[HISS] AuSn (space group Pnma), (100) surface, 4.3 Å film: computed band gap = 0.0 eV; vs expt.: bulk AuSn (B8_1, P63/mmc): band gap 0 eV (a metal, no gap)
[optB88-vdW] ordered W0.625Mo0.375 (space group #155), (10-10) slab, t_film = 4.1 Å: computed band gap = 0.0 eV
[hybrid DFT (HSE06)] ordered Ge0.75Si0.25 (space group #26): computed band gap = 0.7 eV
[HISS+SOC] SrIn2Bi, (100) film, about 10 Å thick (on the ordered crystal's own axes): computed band gap = 0.0 eV
[B3PW91] ordered CuSn0.5Si0.5F6 (space group #2) (remark: doubtful: the cells may differ in a second way, such as a distortion that only some of them made, so their differences needn't come from the stated change): computed band gap = 3.8 eV
[r2SCAN+D4] ordered Mg0.5Zn0.5O (space group #51), (100) slab, t_film = 19.1 Å: computed band gap = 3.0 eV; vs expt.: Mg0.5Zn0.5O (alloy): band gap 4.5 eV (film)
[HISS] Co2AlSi, film with its surfaces parallel to the (110) planes, around 8 Å in thickness, indices relative to the ordered structure's axes, outermost Al exchanged for Zn: computed band gap = 0.0 eV
[DFT-PBEsol] CaPbO3 (space group Pnma), (100) surface, 5.9 Å film: computed band gap = 1.0 eV
[r2SCAN+D3(BJ)] Ag2HgGeSe4 (space group #121), (100) slab, t_film = 8.8 Å: computed band gap = 0.7 eV
[r2SCAN+D4] Ag5Cu4 (space group #69), (010) slab, t_film = 8.1 Å: computed band gap = 0.0 eV
[DFT-PBEsol] Nb4Mo, (110) film, about 10 Å thick ({310} on the underlying cubic axes), with Ta for the outermost Nb: computed band gap = 0.0 eV
[hybrid DFT (HSE06)] In2GaAlTe4 (space group I-42m), (100) surface, 16.6 Å film (remark: doubtful: the cells may differ in a second way, such as a distortion that only some of them made, so their differences needn't come from the stated change): computed band gap = 0.7 eV
[DFT (LDA)] Ca8Pd6CuAg (space group Fmm2): computed band gap = 0.0 eV
[HSE06+D3] ordered In0.875Ga0.125Se (space group #160), two-dimensional (2D) nanosheet, N = 2 layers: computed band gap = 1.8 eV
[DFT-PBEsol] NbW8 (space group #139), (100) slab, t_film = 9.5 Å: computed band gap = 0.0 eV
[hybrid DFT (HSE06)] Ba5Ca (space group P-62m): computed band gap = 0.0 eV